First-principles data

DFT (r2SCAN) run on Rh2PdSn (Fm-3m) finished: Dsw = 606 meV Å², exchange constant A = 2.9 pJ/m
DFT (r2SCAN) run on Sc6PdSn2 (P-62m) finished: Dsw = 823 meV Å², exchange constant A = 6.4 pJ/m